crystal	case	theory	remark	shift on doping of the fourth-lowest level into which the valence band edge splits [eV]	spectral weight of the fourth-lowest level into which the valence band edge splits [%]
cubic SrTiO3 (Pm-3m) with F on 4.17% of the O sites (2.1×10²¹ cm⁻³)	periodic array of neutral dopants, at the undoped r2SCAN lattice, no spin-orbit coupling	DFT-r2SCAN	not checked against measurements; forms that distort the whole host were lower	0.006	33